Calculated properties

## FeIr [R3̄m], -3% biaxial strain in the (0001) plane
GGA-PBEsol results
a: 2.572 Å
cell parameter along the c axis: 12.79 Å
volumetric mass density: 16.87 g/cm3
average nearest-neighbor distance: 2.572 Å
minimum first-shell distance around Fe: 2.572 Å
maximum first-shell bond length around iron: 2.598 Å